With r2SCAN, we obtain for B on In's site in ZnInGaO4 (space group R3m) (ordered model, neutral, B relaxed off the site, like an interstitial beside a vacancy) an on-site force constant of B (softest direction) of 15.9 eV/Å², an on-site force constant of B (intermediate direction) of 35.9 eV/Å² and an on-site force constant of B (stiffest direction) of 35.9 eV/Å².